Calculations on an O atom (bonded to 3 In; 3.41 Å from the defect) at an O vacancy (charge +2; the missing O was bonded to 3 In and 1 Ga; nearest metals Ga at 2.1 Å, In at 2.2 Å, In at 2.6 Å, In at 2.6 Å and Ga at 3.3 Å) in In-Ga-O in the amorphous phase (In:Ga at. ratio 2:1) with r2SCAN (remark: not checked against measurements; a learned potential made the glass; without the cell's charged background, about 0.2 eV higher per unit of positive charge; with the core hole its sign may differ) yield an initial-state O 1s binding-energy shift (relative to its element's mean in the defect-free film) of -0.40 eV and an initial-state O 1s binding-energy shift (relative to the same atom without the defect) of -0.14 eV.
With HSE06, we obtain for an O vacancy with added F near the interface of Al2O3 on Al0.25Ga0.75N(0001) (interface 1, Al$_{0.25}$Ga$_{0.75}$N (0001) (Ga face)/amorphous Al$_{2}$O$_{3}$, d = 0.8 Å into the Al$_{2}$O$_{3}$) (remark: one site in one model; not checked against measurements) a binding energy (positive if bound) relative to a free F atom (charge +1 before and after) of 6.41 eV and a binding energy (positive if bound) relative to a free F atom (Fermi level at the CBM of Al0.25Ga0.75N) of 5.01 eV.
Calculations on the splitting of surface-bound SiCl$_{3}$N(C(CH$_{3}$)(NCH$_{3}$))(CH$_{3}$) into surface-bound SiCl$_{2}$N(C(CH$_{3}$)(NCH$_{3}$))(CH$_{3}$) and one chlorine adatom on the Ni-terminated (100) face of δ-phase Ni$_{2}$Si (unit cell with b < a < c) with harmonic transition-state theory on r2SCAN+rVV10//rev-vdW-DF2 (remark: the same calculation in rev-vdW-DF2 missed its lab check on barriers; DFT didn't follow the whole path) yield a log10 of the backward rate constant in s⁻¹ (300 °C, per site at unit coverages) of -4.7 and a log10 of the reaction probability per collision from the gas (300 °C) of 0.0.
Calculations on gaseous CaF2 (name: calcium difluoride) with ωB97M-V//ωB97X-D3(BJ) yield a F 2p share of the orbital emptied by vertical ionization of 97 % and a root-mean-square radius of the orbital emptied by vertical ionization of 2.1 Å.
Calculations on rutile TiO$_{2}$ with 2 Al_Ti and 1 V_O per 8-f.u. cell (most energetically favorable configuration examined, (101) film with +1% biaxial misfit strain, symmetry P1, ideal rutile parent-cell axes) with PBEsol on r2SCAN+rVV10 geometries (remark: not checked against measurements) yield a mean Born effective charge of O along a of -2.49 e, a mean Born effective charge of O along b of -2.51 e and a mean Born effective charge of O along c of -3.02 e.
With r2SCAN+rVV10 on rescaled rev-vdW-DF2 geometries, we obtain for Al in place of one Rh atom 2.3 Å below the Al/Rh-terminated RhAl(110) surface (remark: the same calculation in rev-vdW-DF2 missed its lab check on pure metals) a substitution energy (Al taken from solid Al, Rh returned to solid Rh) of 1.95 eV.
Calculations on gaseous SiMe3(CH2Ph)⁺ (doublet, cation of: (benzyl)trimethylsilane) with ωB97X-D3(BJ) yield a zero-point energy of 6.285 eV.
With ωB97X-D3(BJ), we obtain for the reactant complex of the gas-phase oxygen transfer RhCl(PF3) + N2O → RhOCl(PF3) + N2 (multiplicity = 3) an entropy at 298 K and 1 bar relative to the separated reactants of -119.3 J/(mol K), a Rh-N distance (additional bond between the two reactants) of 2.61 Å, a Rh-N Mayer bond order (additional bond between the two reactants) of 0.12, a total Hirshfeld charge on the first reactant's atoms of -0.06 e and a net spin population on the first reactant's atoms of 1.95.
With r2SCAN+rVV10, we obtain for polar orthorhombic (Pca21) HfO$_{2}$ with Ti on 6.25% of the cation sites ((111) layer under equibiaxial strain of -1%, one Hf$_{30}$Ti$_{2}$O$_{64}$ special quasi-random cell, domain-wall-free switching with interchange of spacer and polar sublayers) a volume per cation site (at the transition state) of 34.03 Å³ and a computed band gap (at the transition state) of 3.82 eV.
With ωB97X-D3(BJ), we obtain for gaseous MnCl2⁻ (quintet, anion of: manganese dichloride) a zero-point energy of 0.053 eV.
Calculations on tetragonal (P42/nmc) ZrO$_{2}$ co-doped with 12.5 at.% Ga and 12.5 at.% Nb (cation basis) (σ = 0, single SQS configuration, Zr$_{24}$Ga$_{4}$Nb$_{4}$O$_{64}$) with r2SCAN (remark: not checked against measurements; the tetragonal cell is distorted, and is tetragonal only on average) yield a shortest edge of the pseudocubic cell of 5.043 Å, a middle edge of the pseudocubic cell of 5.050 Å and a longest edge of the pseudocubic cell of 5.309 Å.
Calculations on a nitrogen self-interstitial in beta-silicon nitride (overall spin moment 1 μB when the defect charge is 0, 0 μB when it is -1, metastable arrangement when it is 0) with r2SCAN (remark: such barriers missed their lab check, and real ones can be far lower) yield a classical capture barrier from the configuration-coordinate curves (electron capture at charge 0) of 1.21 eV.
Calculations on a Zn atom (in CH3Zn; bonded to C, and to 2 O of the surface) of reacted ZnMe2 (split into CH3Zn (on O) and CH3 (on In)) on bare amorphous InGaZnO$_{4}$ substrate (surface concentration Γ = 0.86 nm⁻²) with PBEsol ΔSCF on r2SCAN+rVV10 geometries (remark: its lab check passed, but had no case like this; one small patch, and a learned potential made the glass; its calibration, in a metal, may not carry over; other products may be lower) yield a core-level Zn 2p3/2 binding energy (from the vacuum level of the adsorbate-free surface, calibrated to one measured line) of 1027.21 eV.
Calculations on substitutional N on the Si site at a stacking fault on the (110) plane in WSi$_{2}$ (tungsten disilicide) (I4/mmm) (rigid-body shift (1/4)[1-11]) with PBEsol on r2SCAN geometries (remark: not checked against measurements; a lower structure may be missing) yield a segregation energy (on the site nearest the fault plane, negative if bound) of -0.705 eV.
Calculations on an O interstitial at the Σ5 (210)/[001] symmetric tilt GB in NiSi$_{2}$ (fluorite structure) (one segregated atom for every 1.30 nm² of boundary) with r2SCAN (remark: not checked against measurements) yield a segregation energy from an interstitial site in bulk NiSi2 (negative if bound) (most stable site) of -2.06 eV.
Calculations on θ-CuAl$_{2}$ (101)[010] STGB containing Cl substituted for Cu (number of solute atoms per unit GB area = 4.34 nm⁻²) with PBEsol + Landauer transport (remark: the same calculation in r2SCAN missed its lab check on pure metals' clean boundaries; a lower structure of the clean boundary exists; the solute changed the boundary's structure) yield a specific resistance added to the clean boundary's of 0.246 fΩ m², a specific resistance of 0.884 fΩ m², a mean electron reflection probability of 47.2 % and a Landauer conductance per area of 0.5337 ×10¹⁵ S/m².
Calculations on a Pca2_1 HfO$_{2}$ (100) slab in vacuum (2 cation layers) (polar axis [001], no adsorbates) with r2SCAN on r2SCAN+rVV10 geometries (remark: not checked against measurements; the film left that phase as it relaxed, and what it became depends on the search) yield an excess energy per surface area (mean of both faces, relative to the crystal) of 1.475 J/m², an energy relative to the bulk monoclinic (P21/c) phase of 1224.8 meV per cation and a magnitude of the difference between its faces' vacuum levels of 0.00 eV.
With r2SCAN, we obtain for polar orthorhombic (Pca21) Hf0.5Zr0.5O2 with Sc on 12.5% of the cation sites and compensating vacancies on 3.12% of the O sites ((111) film at -2% biaxial strain, one quasi-random Hf14Zr14Sc4O62 cell, single domain, axis 1 the long one and 3 along the polarization as counted from fluorite) (remark: not checked against measurements; the polar phase is strongly distorted; functionals disagree widely) a piezoelectric constant d33,f of a clamped film (along its normal) of -2.49 pm/V.
With r2SCAN-D4//ωB97X-D3(BJ), we obtain for the gas-phase dissociative ionization e⁻ + InH3(PMe3) → InH3⁺ (as loosely held pieces) + PMe3 + 2 e⁻ (remark: not checked against measurements) a thermochemical threshold energy at 0 K of 10.44 eV.
Calculations on a surface Si atom (bonded to Cl and 3 Si; 1.9 Å below the adsorbate-free surface's top heavy atom; one of 2 alike) beside reacted GaEt3 (split into C4H10ClGa (with Cl from the slab, with no bond to the surface) and C2H5 (on Si)) on dimerized Si(100) (2×1) with a monolayer of Cl, one on each dimer atom (surface concentration Γ = 0.85 nm⁻²) with r2SCAN ΔSCF on r2SCAN+rVV10 geometries (remark: its lab check passed, but had no case like this; other products may be lower) yield a core-level Si 2p3/2 binding energy (from the vacuum level of the adsorbate-free surface, calibrated to one measured line) of 105.79 eV, a core-level Si 2p3/2 binding-energy shift (relative to the substrate's own line) of 0.87 eV, an initial-state part of the Si 2p3/2 shift (relative to the substrate's own line) of 0.65 eV and a final-state (screening) part of the Si 2p3/2 shift (relative to the substrate's own line) of 0.22 eV.
Calculations on the reaction Al(N(CH3)2)2* + TiI4* → Al(N(CH3)2)2I* + TiI3* on Al-terminated Al3Ti(110) with optB88-vdW//rev-vdW-DF2 (remark: the same calculation in rev-vdW-DF2 missed its lab check; the saddle is only one stage's, and another may be higher; DFT didn't follow the whole path) yield an activation barrier from the separately adsorbed reactants of 0.15 eV.
With ωB97M-V/C-PCM//B3LYP-D4, we obtain for the aqueous oxidation of the Si-H bond of Si(SiH3)(PH2)(OH)-H (a cluster model of silicon with phosphorus) by peracetic acid (3 more waters included explicitly, 1 mol dm⁻³ etchant, oxidation proceeds stepwise) (remark: this method missed its lab check) a Gibbs energy barrier at 25 °C (largest rise from the reactants or any minimum reached first) of 124.0 kJ/mol and a log10 of the Eyring rate per bond in s⁻¹ (25 °C, 1 mol/L of etchant) of -8.9.
Calculations on Al(CH$_{3}$)$_{2}$F(a) → Al(CH$_{3}$)$_{2}$(a) + F(a) on the Mo(321) facet with harmonic transition-state theory on optB88-vdW//rev-vdW-DF2 (remark: the same calculation in rev-vdW-DF2 missed its lab check on barriers) yield a log10 of the forward rate constant in s⁻¹ (200 °C) of 11.4, a log10 of the forward rate constant in s⁻¹ (300 °C) of 11.8, a log10 of the forward rate constant in s⁻¹ (400 °C) of 12.0, a log10 of the backward rate constant in s⁻¹ (300 °C, per site at unit coverages) of 8.2 and a log10 of the reaction probability per collision from the gas (300 °C) of 0.0.
Calculations on the reaction Hf* + F* + HCl(g) → HfCl* + HF(g) at a top Hf atom (originally bonded to 6 F) on HfF$_{4}$(100) (1.52 nm² surface cell) with HSE06-D3(BJ)//r2SCAN+rVV10 (remark: not checked against measurements) yield a reaction energy of the ligand's uptake of 0.15 eV.
Calculations on the CH$_{3}$Cl/TiSi$_{2}$(021) adsorption system (C49 phase, Si outermost layer, axes ordered a < c < b) with detailed balance with unit sticking on rev-vdW-DF2 (remark: this method missed its lab check on binding energies) yield a log10 of the desorption rate constant in s⁻¹ (200 °C) of 11.7, a log10 of the desorption rate constant in s⁻¹ (300 °C) of 12.0 and a log10 of the desorption rate constant in s⁻¹ (400 °C) of 12.2.
With scalar-relativistic MP2, we obtain for a free pair of neutral lithium and copper atoms (lowest electronic state found, relative to the separated-atom limit) (remark: not checked against measurements) an interaction energy (1.3 Å apart) of 3.211 eV, an interaction energy (1.4 Å apart) of 1.690 eV, an interaction energy (1.5 Å apart) of 0.593 eV, an interaction energy (1.6 Å apart) of -0.207 eV and an interaction energy (1.8 Å apart) of -1.192 eV.
With LDA, we obtain for an anatase TiO$_{2}$ supercell of 8 formula units with 1 Ti replaced by Dy and 1 H added interstitially (relaxed to zero stress, lowest-energy configuration sampled) (remark: the same calculation in r2SCAN+rVV10 missed its lab check; these methods wrongly put other TiO2 phases below rutile) an energy relative to the rutile phase of -26.8 meV per formula unit.
Calculations on the reaction AlH(Cp)* → Al(Cp)* + H* on Al/Ir-terminated IrAl(110) with rev-vdW-DF2 (remark: DFT didn't follow the whole path) yield a Al-H distance in the transition state (breaking bond) of 1.64 Å, a magnitude of the transition state's imaginary frequency (rigid slab) of 681 cm-1, a net Bader charge on the adsorbate in the transition state of 0.31 e and a zero-point correction to the forward barrier of -0.04 eV.
With transition-state theory on rev-vdW-DF2//r2SCAN+rVV10, we obtain for the reaction O-[C3H9Si]* + Zr(NMe2)4 → O-Zr(NMe2)3* + [C3H9Si]NMe2 (Zr(NMe2)4 = tetrakis(dimethylamido)zirconium) at a full inhibitor layer of (dimethylamino)trimethylsilane (bound by SiMe3(NMe2) + H* → SiC3H9* + C2H7N; 3.0 per nm²) on hydroxylated monoclinic ZrO$_{2}$(-111) with 4.5 bridging OH nm⁻² (lateral cell area 1.33 nm², under 10 Pa of gas) (remark: not checked against measurements; a higher saddle may lie on the way; from a constrained structure, not a true saddle; with estimated vibrations) a log10 of the rate constant of the reaction from the adsorbed state in s⁻¹ (250 °C) of -29.1.
Calculations on the electron-induced dipolar dissociation of gaseous Zr(NH$_{2}$)$_{2}$ into Zr(NH$_{2}$)⁺ and NH$_{2}$⁻ with PBE0-D3(BJ)//ωB97X-D3(BJ) (remark: not checked against measurements; a ground state's spin is unsure) yield a thermochemical threshold energy at 0 K of 9.67 eV.
With PBEsol + Boltzmann transport, we obtain for fcc Ir(100) with one adsorbed Si atom per cell (118 Å² surface cell) (remark: the same calculation in r2SCAN missed its lab check) a diffuseness 1 - p of electron scattering (share of drift momentum lost, 0 if specular) of 0.418, an added resistivity times thickness per surface of a thick film of 3.06 μΩ cm nm, a diffuse-scattering cross-section per defect of 18.3 Å² and a rise in resistivity times thickness over the clean surface's, scaled to one defect per nm² of 1.34 μΩ cm nm.
Calculations on an isolated pair of neutral Br and Hf atoms (lowest electronic state found, head-on collision, by centre-of-mass energy) with scalar-relativistic CCSD(T) (remark: not checked against measurements; lacks spin-orbit coupling, which matters here; less sure, as one determinant describes the pair poorly) yield a distance of closest approach (at 1 eV) of 1.868 Å and a distance of closest approach (at 3 eV) of 1.804 Å.